compound & symmetry & functional & remark & result \\
\hline
CoZn & #129 & DFT (r2SCAN) & - & EFG Vzz (Co) 1.30 ×10²¹ V/m²; asymmetry parameter η of the Co EFG tensor 0.00; Co quadrupolar coupling constant CQ (absolute value) 13.2 MHz; highest-frequency Co NQR line 2.83 MHz; EFG Vzz (Zn) 0.29 ×10²¹ V/m²; asymmetry parameter η of the Zn EFG tensor 0.00 \\
Pr2(CN2)3 & #12 & DFT (r2SCAN) & - & average volume per atom 14.5 Å3/atom \\
Rb5CmO4 & #59 & r2SCAN+rVV10 & - & number of 2p electrons per oxygen atom in filled states 5.1; centre of gravity of the occupied O 2p states with respect to the top of the valence band -1.54 eV \\
Sr2NiF6 & #136 & r2SCAN+U & - & Bader volume averaged over Sr sites 17.5 Å3; Bader volume averaged over Ni sites 9.1 Å3; Bader volume averaged over F sites 17.0 Å3 \\
CaCuO2 & Cmcm & DFT (r2SCAN) & - & conduction-band effective mass 2.50 m_0 \\
CaY5Mg4 & P4/mmm & DFT (r2SCAN) & - & 3d-projected local density of states at the Fermi level per eV per calcium atom 0.55; 4d-projected local density of states at the Fermi level per eV per yttrium atom 1.26 \\
Zr2Ti3Rh & R-3m & DFT (r2SCAN) & metallic, and in good metals electrons carry most of the heat & K/G 2.57; compressional wave velocity 5.56 km/s; shear-wave speed cs 2.81 km/s; average sound velocity 3.15 km/s; ΘD 356 K; minimum phonon thermal conductivity 0.90 W/m·K \\
Mn2O3F & #63 & r2SCAN+U & - & average volume per atom 10.0 Å3/atom \\
Fe2Pd4Pt3 & C2/m & DFT (r2SCAN) & - & product of resistivity and electron mean free path along the least favourable axis 15.0 ×10⁻¹⁶ Ω m²; charge-current spin polarization Pj 47 % \\
BiThNSe2 & #129 & hybrid DFT (HSE06) & - & theoretical band-gap energy 0.75 eV \\
SrLaMg10 & #47 & DFT (r2SCAN) & - & mean Bader charge on strontium atoms 1.27 e; mean Bader charge on lanthanum atoms 1.11 e \\
Na5OI2Br & Immm & hybrid DFT (HSE06) & - & theoretical minimum direct energy gap 3.55 eV; bandgap calculated with spin–orbit coupling (SOC) 3.47 eV; theoretical spin-orbit-corrected direct band-gap energy 3.47 eV \\
Ni4Pt3 & #139 & DFT (r2SCAN) & - & magnetic moment 0.56 μB/atom \\
CaN2 & #139 & DFT (r2SCAN) & - & real part of the relative permittivity at 633 nm -10; imaginary part of the dielectric function at 633 nm 10 \\
C14H20Br3IN2 & C2/c & r2SCAN + spin-orbit coupling & - & spin splitting of the valence band 0.00 meV; α (VB spin splitting) 0.00 eV Å; SOC-induced conduction-band spin splitting 0.00 meV; conduction-band spin-splitting coefficient α 0.00 eV Å \\
Sr3GeN3 & R-3 & r2SCAN shifted to the HSE06 gap & - & static refractive index n(0) 2.56; ε∞ 6.54; real part of the complex refractive index at 589 nm 2.41; zero-frequency electronic birefringence Δn(0) 0.472; double refraction for 589 nm light 1.098; threshold energy for direct absorption of 1 per micrometer 1.17 eV \\
MoSnSb & #70 & DFT (r2SCAN) & - & absorption cross section per particle volume (C_abs/V) for a small sphere immersed in water, 400 to 700 nm 8.3 μm²/μm³; absorption cross section per particle volume (C_abs/V) for a small sphere immersed in water, 700 to 1350 nm 5.9 μm²/μm³ \\
Sc2ZnAl2 & #127 & DFT (r2SCAN) & - & average volume per atom 19.0 Å3/atom \\
Ge5TeSe4 & #12 & DFT (r2SCAN) & - & compression modulus 52 GPa \\
FeGe2 & #123 & DFT (r2SCAN) & - & saturation magnetic polarisation Js 0.47 T; electron spin polarisation at εF -7 % \\
Ce2ZrSe5 & #62 & DFT (r2SCAN) & - & theoretical minimum direct energy gap 0.56 eV \\
Y2Mg3Ag4 & #164 & DFT (r2SCAN) & - & number of 4d electrons per yttrium atom in filled states 2.5; normalized first moment of the occupied Y 4d projected density of states about EF -1.81 eV; number of 4d electrons per silver atom in filled states 9.8; normalized first moment of the occupied Ag 4d projected density of states about EF -5.16 eV \\
alpha-Cu2As2O7 & - & r2SCAN shifted to the HSE06 gap & - & threshold energy for direct absorption of 1 per micrometer 4.31 eV; theoretical absorption onset relative to the band gap 0.12 eV; threshold energy for direct absorption of 10 per micrometer 4.55 eV; absorption coefficient at 589 nm from direct transitions 0.00 per μm; theoretical maximum power conversion efficiency of a 0.5 μm thick solar cell from direct absorption 0.0 % \\
CaMnO3 & #63 & r2SCAN+U & - & onset of opposite-spin states below the top of the valence band 0.28 eV; spin splitting between the conduction band edges 0.58 eV \\